Calculated properties

Calculations on a V_Ni^{0} center (site 1 of 3) in Ni4PdCoFe2 (space group Pmmm) (32-site supercell, all Δμ = 0 relative to the elemental phases) with PET-OMat-S (machine-learned potential) yield a ΔE_f of 1.8 eV.
With PBE+D3(BJ), we obtain for a free-standing 2D crystal of PtSnS4 (space group P2/m) (thickness of 3 layers) an average nearest-neighbor distance ⟨d_NN⟩ of 2.427 angstrom, a separation of the outermost nuclei along the surface normal of 13.50 angstrom and an average layer-to-layer distance of 5.342 angstrom.
Calculations on η-Sn4Au (space group Ccce) with optB88-vdW yield a D(E) averaged from about 0.2 eV below to about 0.2 eV above E_F of 0.444 states/eV per atom.
Calculations on a V_P^{0} center (site 1 of 7) in Al6GaP7 (space group Cm) (42 atoms per supercell) with r2SCAN meta-GGA yield an avg. 1NN radial relaxation around the defect (+ outward, − inward) of -0.183 angstrom and a maximum host-atom displacement of 0.386 angstrom.
Calculations on a neutral O vacancy (next to 1 Ti) in tetragonal PbTiO3 (space group P4mm) (30-atom cell, from the pure elements) with SevenNet-0+D3(BJ) (machine-learned potential) yield a ΔE_f of 4.8 eV.
With DFT-LDA, we obtain for a V_Bi^{0} center in C15 Bi2K (24 atoms per supercell) (remark: doubtful: the k-mesh, or the interpolation on it, may be too coarse) a D(E) averaged from about 0.4 eV below to about 0.4 eV above E_F of 0.301 states/eV per atom.
Calculations on HfTi3Si4 (space group Pm) with DFT (PBE) yield a D(E) averaged from about 0.4 eV below to about 0.4 eV above E_F of 0.399 states/eV per atom.
Calculations on W2TaN3 (space group R32) with WC yield a calculated E_g of 0.0 eV.
With DFT (PBE), we obtain for a V_As^{0} center in a sheet of GeAsSe (24-site supercell, all Δμ = 0 relative to the elemental phases) a ΔE_f of 1.5 eV.
Calculations on the (010) facet of lanthanum yttrium oxide (space group P2_1/m) (t_film = 3.8 Å) with PET-OMAD-S (machine-learned potential) yield a specific surface energy of 0.9 J m⁻².
Calculations on ZrSSe (space group P3m1) with PBE+D3(BJ) yield a m_e* of 0.51 m_e.
Calculations on Al2Mo (space group Cmmm) with SevenNet-l3i5 (machine-learned potential) yield a Hill shear modulus of 42.86 GPa, a Hill-averaged Young's modulus of 116.6 GPa, a ν_VRH of 0.360, a longitudinal wave speed c_L in a polycrystal of 6.001 km/s, a polycrystalline shear wave velocity of 2.806 km/s and a θ_D from elastic constants of 379.3 K.
Calculations on the (110) surface of CuSi2N3 (space group Cmc21) (4.7 Å film) with PET-MAD-S 1.6 (machine-learned potential) yield a specific surface energy of 1.7 J m⁻².
With r2SCAN+SOC, we obtain for the (010) facet of NiPtSi2 (space group Pmc2_1) (t_film = 11.6 Å) a calculated E_g of 0.0 eV.
Calculations on the (010) facet of NbScSi2 (space group Pmc2_1) (t_film = 5.2 Å) with r2SCAN meta-GGA yield a work function φ of 4.0 eV.
With DFT (PBEsol), we obtain for the (100) facet of TiYGe (space group P4/nmm) (t_film = 8.0 Å) a specific surface energy of 1.7 J m⁻².